Simulation summary

Q: What does GGA-PBEsol give for SrTiO3 (perovskite) ((001) film at +0.5% biaxial strain, space group Ima2, pseudocubic axes a ≤ b, single domain at 0 K and fixed strain) (remark: the same calculation in r2SCAN+rVV10 missed its lab check; a very soft mode makes the permittivity uncertain normal to the film; the cell is polar, so this may be a frozen ferroelectric's response; its symmetry isn't settled; omits the quantum motion that keeps real SrTiO3 non-polar)?
A: The avg. static dielectric constant κ is 455, the out-of-plane ε(0) is 880, the static relative permittivity along the a axis is 245, the static permittivity εb is 245 and the c-axis static dielectric constant is 880.